Within PBEsol ΔSCF on r²SCAN+rVV10 geometries, an F atom (bonded to Hf of the surface) of reacted SF4 (split into F3S (on O) and F (on Hf)) on (-111)-oriented monoclinic HfO2 after surface hydroxylation (2.3 × 10¹⁴ terminal and 2.3 × 10¹⁴ bridging OH groups/cm²) (surface coverage 0.76 nm⁻²) (remark: not checked against measurements; other products may be lower) is found to have a F 1s core-electron binding-energy shift relative to molecular SF4 in the gas phase, F bound to S, mean over 4 atoms of -5.02 eV.